First-principles data

| Crystal | Symmetry | System | Theory | Computed band-gap energy [eV] |
|---|---|---|---|---|
| AsTe2 | C2/m | - | r2SCAN+D3(BJ) | 0.00 |
| Ag5Sn | R32 | +3.6% biaxial strain in the (10-10) plane, other dimensions held | DFT-r2SCAN | 0.00 |